Computed values

## Sc3InZn2O8 (space group #166)
PBEsol results
CBM effective mass: 0.34 m_0

## wurtzite boron phosphide (space group #186)
r2SCAN results
Debye temperature (elastic): 1100 K
observed: BP (F-43m): Debye temperature 985 K

## Sb4Se3Te3 (space group C2)
PBEsol results
formation energy from the elements: -0.08 eV atom⁻¹

## GaAlIn4Lu4N10 (space group #6)
PBEsol results
remark: doubtful
hole effective mass (harmonic mean over directions): 0.703 m_0

## WVSi2 (space group #47)
PBEsol results
formation energy from the elements: -0.15 eV atom⁻¹

## ZrFe2PbO6 (space group #146)
PBE results
formation energy from the elements: -1.80 eV atom⁻¹

## Co3NiSi8 (space group C2/m), +0.5% biaxial strain in the (001) plane
PBEsol results
V/N: 12.6 Å³ per atom

## PdNiGe2 (space group Pmn21), +1% uniaxial strain along [001], other dimensions held
r2SCAN results
density of states N(E) averaged over approximately EF ± 0.2 eV: 0.312 states/eV per atom
ΔE vs. the undeformed cell: 0.831 meV per atom
uniaxial stress (+ tensile, − compressive): 1.841 GPa

## PbSi2 (space group C2/m)
PBE results
V/N: 26.5 Å³ per atom

## PdRb2F6 (space group #225), (001) in-plane biaxial strain of -2%
PBEsol results
static dielectric constant: 5.5

## In2O2BrI (space group P4mm)
PBE+D3(BJ) results
theoretical density: 6.180 g/cm^3
⟨dNN⟩: 2.537 Å
unit-cell parameter a: 3.839 Å
unit cell dimension c: 8.539 Å
mean In-site bond distance (CN = 4): 2.187 Å

## Al4NiCo2Mn (space group #47), P4/mmm atomic arrangement
PBE results
density of states N(E) averaged over approximately EF ± 0.4 eV: 0.543 states/eV per atom
spin polarization ratio near the Fermi energy: -26.38 %
maximum local spin moment: 1.415 μ_B

## Hg7ZnSe3Te5 (space group R3m), +2.25% biaxial strain in the (0001) plane
PBEsol results
εzz (z normal to the (0001) plane): -1.790 %

## wurtzite zinc selenide
PBE+D3(BJ) results
theoretical density: 5.309 g/cm^3
⟨dNN⟩: 2.447 Å
unit-cell parameter a: 3.987 Å
unit cell dimension c: 6.559 Å
closest interatomic contact involving zinc: 2.447 Å
observed: density 5.28 g/cm³ (wurtzite), a = 3.98, c = 6.53 Å (wurtzite)

## TlSbHf2O6 (space group #38)
mBJ results
CBM effective mass: 0.43 m_0

## 8H-zinc sulphide, [0001] axis strained uniaxially by +1.5%
HSE06@PBE results
theoretical direct band gap: 3.092 eV
observed: unstrained ZnS (8H, P63mc): band gap 3.83 eV